First-principles data

When outward diffusion of fluorine at the Al-terminated γ-TiAl(110) surface (indices of the four-atom cell, the most weakly bound atom of an adsorbed layer of 4.4 F atoms/nm² (3 per cell), with the others left on the surface, from its most stable site 2.15 to 5 Å deep to that up to 2.15 Å deep) is calculated with RPBE on rescaled rev-vdW-DF2 geometries (remark: not checked against measurements; not the effective barrier, as the route passes a lower minimum that would trap the atom), the energy of the saddle point relative to the starting site, without zero-point energy is 0.36 eV. We ran ωB97M-V//r2SCAN+rVV10 on the reaction Si(CH3COO)4* + 4 H* (on O) → Si vacancy holding 4 H + Si(CH3COO)4(g) at a top Si atom (originally bonded to 4 O) on amorphous SiO2 with 1.4 free OH per nm² (1.45 nm² cell) (remark: not checked against measurements; a state may be metastable; another Si also takes a fifth neighbour, which the equation doesn't show; one patch of a glass that a learned potential made; the site is in a strained three-membered ring; the surface is metastable, as it has a lower form) and found that its E_des(etch product) is 2.27 eV. When a C atom (bonded to 3 H and N; one of 8 alike) of intact adsorbed Hf(NMe2)4 on hydroxylated monoclinic ZrO2(-111) surface (4.5 bridging OH/nm²) (adsorbate coverage of 0.75 per nm²) is calculated with r2SCAN on r2SCAN+rVV10 geometries (remark: a bond of the surface opens), the ground-state Bader charge of C is 0.34 e, the QTAIM charge of C in the presence of the core hole, including the hole's charge is -0.77 e, the Bader electrons gained by the adsorbate upon core-hole creation (overestimates the charge transfer) is 0.15 and the full span of initial-state C 1s XPS shifts within the set of like atoms (highest − lowest) is 0.59 eV. When gaseous Ru(Me-amd)2 (name: bis(N,N'-dimethylacetamidinato)ruthenium) is calculated with binary-encounter-Bethe (BEB) theory on G0W0 levels//ωB97X-D3(BJ) (remark: not checked against measurements), the peak electron-impact TICS is 41.0 Å² and the E(σ_max) for electron-impact ionization is 72 eV. When the mean line of the regular Hf atoms inside the amorphous HfO2 in a stack of Si(001)/SiO2/HfO2 stack is calculated with PBEsol on HSE06 geometries (remark: one small model of the interface; the frozen core made Hf's shifts 21% too large in test molecules), the σ(ΔE_B) over atoms for Hf 4f (initial state) is 0.19 eV. When the band of the N-H stretch of hydrogen-bonded NH bonded to three Al (one mode per cell) at the reacting site after the step O-H* + HfCl4 → O-HfCl3* + HCl on (10-10) surface of AlN with one OH group bonded to each outermost aluminum and one hydrogen atom to each outermost nitrogen (computational cell 0.9 nm² in area) is calculated with r2SCAN+rVV10 (remark: the product may have lower forms; rough for a hydrogen-bonded group), the anharmonic wavenumber ν̃_anh (Morse approximation) is 3107 cm^-1. When B1-phase Al0.75Sc0.25N with Ca occupying 8.33% and Zr occupying 8.33% of cation sites (σ = 0, single SQS configuration, Al28Sc12Zr4Ca4N48) is calculated with HSE06 on r2SCAN+rVV10 geometries (remark: this method missed its lab check), the calculated energy gap (counting any defect levels) is 1.67 eV. We ran PW6B95-D3(BJ)//ωB97X-D3(BJ) on the protolytic elimination of HBr from TaBr4I + HI to form TaBr3I2 in the gas phase (remark: the same calculation in ωB97M-V missed its lab check on activation energies) and found that its activation enthalpy ΔH‡ at 298 K for the singlet pathway from isolated reactants is 12.2 kJ mol⁻¹. We ran r²SCAN on the (10-11) surface of MoP (P-6m2) (WC-type structure, 16.8 Å slab, relaxed in the 1×1 cell, cut between atomic planes 1.75 Å apart, with Mo outermost on one side and P on the other) (remark: r2SCAN probably overstates the clean faces' magnetism) and found that its work function φ (on the side cut with Mo outermost) is 5.20 eV and its work function φ (on the side cut with P outermost) is 4.92 eV. We ran HSE06 on vanadium (V, which isn't a vacancy) on In's site in bixbyite In2O3 (Ia-3) (charge +1, spin 1/2, on the In site with 6 O at a mean 2.19 Å, about C2 symmetry, nucleus: In with 6 O at 2.13 to 2.26 Å, 3.35 Å from the atom with the most spin, mean of 2 alike) (remark: the isotropic part lacks core polarization) and found that its principal ¹¹⁵In hyperfine coupling constant of smallest magnitude is 98.2 MHz, its indium-115 hyperfine tensor eigenvalue with the second-largest absolute value is 98.2 MHz and its largest-magnitude principal value of the ¹¹⁵In hyperfine tensor is 106 MHz. We ran LC-ωPBE-D3(BJ)/SMD//B3LYP-D4 on SiF3–OSi(OH)3 + H2O (aqueous Si–O cleavage, SiO2 cluster model) (1 extra explicit H2O, pure water with no added etchant, stepwise via adduct) (remark: this method missed its lab check) and found that its complexation free energy at 25 °C (reactant complex minus separated reactants) is 9.8 kJ mol⁻¹, its G(TS1) − G(separated reactants) for Si–O formation at 25 °C is 24.4 kJ mol⁻¹, its free-energy difference at 25 °C (first intermediate, an adduct, minus separated reactants) is 14.9 kJ mol⁻¹, its free energy of the hydrogen-transfer transition state TS2 with respect to the isolated reactants at 25 °C is 28.5 kJ mol⁻¹, its relative Gibbs energy of the adduct INT2 (25 °C, separated reactants as zero) is 23.8 kJ mol⁻¹ and its free energy of adduct intermediate IM3 with respect to the isolated reactants at 25 °C is 29.1 kJ mol⁻¹. We ran r²SCAN on a Zn atom (bonded to 6 O; 3.62 Å from the defect) at an O vacancy holding one H (charge -1; as H on metal; the missing O was bonded to 1 In and 2 Ga; nearest metals Ga at 1.9 Å, Ga at 2.0 Å, In at 2.3 Å, In at 3.0 Å and Zn at 3.5 Å) in amorphous multicomponent oxide with In, Ga and Zn cations in a mole ratio of 2:1:1 (remark: not checked against measurements; a learned potential made the glass; it may ionize in a larger cell; metals trap two of the electrons, and in HSE06 such forms are almost never as stable as charge +1; without the cell's charged background, about 0.2 eV higher per unit of positive charge; with the core hole its sign may differ) and found that its Zn 1s binding energy shift in the initial-state approximation, relative to the Zn mean in the pristine film is -0.45 eV and its initial-state Zn 1s core-level binding energy shift relative to the same atom in the defect-free structure is -0.07 eV. We ran HISS on a regular Al-Sn bond near the interface of amorphous Al2O3 on SnO(001) (0.7 Å into the SnO from interface 1, total charge 0, reaction: Al-Sn + HF → Al-F + H-Sn) (remark: one path at one site in one model; may include a change elsewhere in the stack; the end differs between HSE06 and r2SCAN; not checked against measurements) and found that its energy difference between final and initial states, E_f − E_i is -0.26 eV. We ran r²SCAN on V_In + 3 H near the a-HfO2/a-In2O3 interface (3.0 Å deep in a-In2O3, measured from interface 1) (remark: one site in one model; shallow levels aren't counted; includes a wider rearrangement of the stack) and found that its preferred charge state for a Fermi level at the valence band top of amorphous In2O3 is 6 e and its thermodynamically stable charge state for E_F at the a-In2O3 CBM is 0.00 e. We ran RPBE on rescaled r2SCAN geometries on a free-standing 0.21 nm thick (100) film of Mo2N (I41/amd) (1 atomic layer, 300 K, current along [001]) (remark: not checked against measurements) and found that its ballistic Landauer conductance per width is 2.53 G₀/nm, its ballistic conductance per unit cross-sectional area is 0.916 ×10¹⁵ S/m², its ballistic conductance per unit area relative to bulk is 1.06, its bulk-normalized conductivity (CRTA, same τ as bulk) is 1.07 and its ballistic conductance fraction max(G↑, G↓)/(G↑ + G↓) is 50 %. We ran DD-PBE0 on HSE06 geometries on a Cu interstitial defect paired with a substitutional Sn impurity at the Hf site in monoclinic hafnium oxide (P2_1/c) (charge +2, spin 1/2, about C1 symmetry, nucleus: Sn with 7 O at 2.03 to 2.37 Å and 1 Cu at 2.53 Å, part of the defect, 2.53 Å from the atom with the most spin) and found that its Voronoi spin population of the atom is -0.003 electrons. When the band of the bend of OH bonded to Al and In (the higher in wavenumber of 2 such; one mode per cell) at the reacting site before the step O-AlCl2* + H2O → O-AlCl(OH)* + HCl (earlier: AlCl3 monomer binds at O-H and loses Cl as HCl) on OH-terminated amorphous InGaZnO4 (6.9 OH nm⁻²) (computational cell 1.2 nm² in area) is calculated with PBEsol (remark: such values missed their lab check in r2SCAN+rVV10; one small patch, and a learned potential made the glass), the ω_harm is 1222 cm^-1. We ran r2SCAN+rVV10 on the reaction CoCp(CO)2 → Co(C5H5)(CO)* + CO* (dissociative adsorption) on uncovered Pd(111) surface (slab model with a 1.05 nm² lateral cell) (remark: not checked against measurements; r2SCAN+rVV10's magnetism here may be an artefact) and found that its adsorption energy before reaction (negative if bound) is -2.87 eV and its reaction energy from separated reactants to product is -3.37 eV. When the band of the twist of SiH2 bonded to two Si (mixed with the wag of SiH2 bonded to two Si; rock of SiH3 bonded to Si; one mode per cell) at the reacting site after the step Si2H6(g) → Si2H5* + H* (at the two atoms of one dimer (bare Si and bare Si)) on clean Si0.5Ge0.5(001)-2×1 (computational cell 2.5 nm² in area) is calculated with r2SCAN+rVV10 (remark: the product may have lower forms), the share of the assigned vibration in the band is 43 %. When the reaction HCOOH* → COOH* + H* on Rh(111) precovered with 1.3 acac per nm² (1.57 nm² cell, acac: acetylacetonate) is calculated with r2SCAN+rVV10//rev-vdW-DF2 (remark: not checked against measurements; the slab's lower magnetic state isn't used), the reaction energy relative to isolated adsorbed species, without coadsorbate interactions is -0.84 eV. We ran DD-PBE0 on HSE06 geometries on Cd on Ga's site next to Mg on Ga's site in wurtzite GaN (P63mc) (charge -1, spin 1/2, about Cs symmetry, nucleus: Ga with 4 N at 1.92 to 1.97 Å, 4.43 Å from the atom with the most spin, mean of 2 alike) (remark: the isotropic part lacks core polarization) and found that its ⁶⁹Ga isotropic hyperfine coupling is -9.77 MHz and its Ga-69 dipolar hyperfine constant A_dip (A∥ = A_iso + 2A_dip) is 1.06 MHz. We ran LAK on r2SCAN geometries on an O atom (bonded to 3 Ga; 3.01 Å from the defect) at interstitial H (charge -1; as a hydroxyl; nearest metals Zn at 2.6 Å, Ga at 2.6 Å, Zn at 2.7 Å, Zn at 2.8 Å and Ga at 2.9 Å) in amorphous Ga-Zn oxide (Ga:Zn = 1:1) (remark: such values missed their lab check; a learned potential made the glass; metals trap two of the electrons) and found that its ¹⁷O quadrupolar coupling constant C_Q is 5.07 MHz. We ran r²SCAN on Ga on Ti's site in amorphous TiSi (mean over sites) (remark: not checked against measurements; a learned potential made the glass; some hops end in hardly any well; some hops differ from the host atom's; only 2 sites gave a value; sites were chosen for an easy hop of the host's atom) and found that its ΔQ relative to Ti self-diffusion (ΔE_m − E_b, vacancy mechanism, E_b > 0 for attraction) is -0.46 eV. We ran PBEsol on rescaled r2SCAN geometries on N migration by the interstitial mechanism in IrO2 (P42/mnm) (at rest N takes a site of O and pushes that atom out) (remark: not checked against measurements) and found that its migration barrier for 3D diffusion without ZPE correction is 2.36 eV and its 3D diffusion barrier with r2SCAN zero-point correction is 2.30 eV. When ScN (Fm-3m) (in shear on (111) along [11-2], other stresses relaxed) is calculated with r²SCAN (remark: past the first instability in r2SCAN), the true shear stress at a shear strain of 31.5% is 39.8 GPa, the true shear stress at a shear strain of 35% is 41.4 GPa, the true shear stress at a shear strain of 38.5% is 42.1 GPa, the true shear stress at a shear strain of 42% is 42.7 GPa, the true shear stress at a shear strain of 45.5% is 42.4 GPa and the true shear stress at a shear strain of 49% is 41.8 GPa. When one Sb adatom on unpassivated Si(100) with buckled Si–Si dimers in a p(2×2) arrangement is calculated with HSE06//r2SCAN+rVV10 (remark: the same calculation in r2SCAN+rVV10 missed its lab check on barriers; the adatom is metastable, as it's lower once it enters or rearranges the surface), the adatom migration barrier for hopping in the most favourable direction is 0.600 eV. We ran r2SCAN with semicore states on an O atom (bonded to 2 In and 2 Ga at 1.88 to 2.34 Å) in amorphous multicomponent oxide with In, Ga and Zn cations in a mole ratio of 3:2:1 (defect-free, melt-quenched sample 7) (remark: such values missed their lab check; a learned potential made the glass) and found that its ¹⁷O quadrupolar coupling constant C_Q is 3.10 MHz. We ran PBEsol on a single Ni adatom at a type-A step edge (square microfacet) of Re(0001) (remark: the same calculation in r2SCAN+rVV10 missed its lab check on barriers) and found that its energy barrier for adatom hops across the upper terrace is 0.401 eV, its diffusion barrier for hopping along the lower step edge is 0.976 eV, its activation energy for hopping down over the step edge, starting at the upper edge is 0.683 eV, its ESB for a descending hop (descent transition state relative to terrace transition state) is 0.327 eV, its downhill exchange barrier at the step, from the upper edge is 0.744 eV and its ES barrier for descent by exchange, E_saddle(step) − E_saddle(terrace) is 0.388 eV. We ran RPBE//rev-vdW-DF2 on the reaction Ni(tmeda)Cl2(g) + BH3(g) → Ni(s) + BHCl2(g) + 2 C2H2(g) + 2 HCN(g) + 6 H2(g) (tmeda: tetramethylethylenediamine) (remark: this method missed its lab check, putting depositions too far uphill) and found that its electronic energy change of the reaction, ΔE is 7.02 eV, its Gibbs free energy of reaction at 200 °C and 1 bar partial pressure of each gas is -0.86 eV, its Gibbs free energy of reaction at 300 °C and 1 bar partial pressure of each gas is -2.18 eV and its Gibbs free energy of reaction at 400 °C and 1 bar partial pressure of each gas is -3.51 eV. We ran HSE06 on a vacancy on the Mg sublattice paired with a substitutional B impurity at the Mg site in magnesium oxide (charge 0, spin 1/2, about Cs symmetry, nucleus: O with 6 Mg at 2.08 to 2.14 Å, 2.95 Å from the atom with the most spin, mean of 2 alike) (remark: HSE06, which gave the structure, may spread the hole too far) and found that its a_iso(¹⁷O) is -2.42 MHz, its A_dip(¹⁷O) (A∥ = A_iso + 2A_dip) is -5.50 MHz, its ¹⁷O quadrupolar coupling constant C_Q is -0.82 MHz, its EFG asymmetry parameter η is 0.75, its Voronoi spin population of the atom is 0.030 electrons and its l = 0 projected spin population in the atom's PAW sphere is 0.001 electrons. We ran harmonic transition-state theory on optB88-vdW//rev-vdW-DF2 on the reaction SiH3N(CH3)2* → N(CH3)2* + SiH3* on Si-terminated tetragonal MoSi2(112) precovered with 16.9 Si per nm² (1.24 nm² cell) (remark: the same calculation in rev-vdW-DF2 missed its lab check on clean surfaces' barriers; the surface itself rearranges; the layer has a lower arrangement that the search missed; the layer rearranges into a lower form than its reference; may be too fast, as any rise to the separated fragments isn't counted) and found that its 200 °C forward rate constant, log10(k/s⁻¹) is 7.3, its 300 °C forward rate constant, log10(k/s⁻¹) is 8.1 and its 400 °C forward rate constant, log10(k/s⁻¹) is 8.7. We ran LC-ωPBE-D3(BJ)/SMD//B3LYP-D4 on HF2⁻ attack on a SiF3-OSiH3 cluster representing SiO2 with Si–O bond rupture in aqueous medium (microsolvated by 6 extra waters, 1 mol/L etchant, associative route) (remark: this method missed its lab check) and found that its Gibbs free energy of the fourth transition state (Si-O bond cleavage) relative to the separated reactants at 25 °C is -11.3 kJ mol⁻¹ and its ΔG of the product complex vs. separated reactants (25 °C) is -17.5 kJ mol⁻¹.